Simulation summary

* InGaZnO4 (P2/m), N on O's site, Ga and Zn ordered in rows, charge 0, spin 1/2, on the O site with 2 Ga and 2 Zn at a mean 2.03 Å, about Cs symmetry, nucleus: Zn with 4 O at 1.95 to 1.99 Å, 2.5 Å from the atom with the most spin: hybrid DFT (HSE06) (remark: the isotropic part lacks core polarization) ⁶⁷Zn HFC tensor eigenvalue of least magnitude -11.5 MHz, middle ⁶⁷Zn A-tensor principal value (ordered by magnitude) -18.8 MHz, ⁶⁷Zn principal hyperfine coupling constant (largest in magnitude) -19.1 MHz
* wurtzite ZnO (P63mc), Sn on Zn's site, charge +1, spin 1/2, about C3v symmetry, nucleus: Zn with 4 O at 1.95 to 2.04 Å, 3.31 Å from the atom with the most spin, mean of 3 alike: hybrid DFT (HSE06) (remark: probably depends on the cell's size; the isotropic part lacks core polarization) ⁶⁷Zn HFC tensor eigenvalue of least magnitude 16.4 MHz, middle ⁶⁷Zn A-tensor principal value (ordered by magnitude) 16.4 MHz, ⁶⁷Zn principal hyperfine coupling constant (largest in magnitude) 17.2 MHz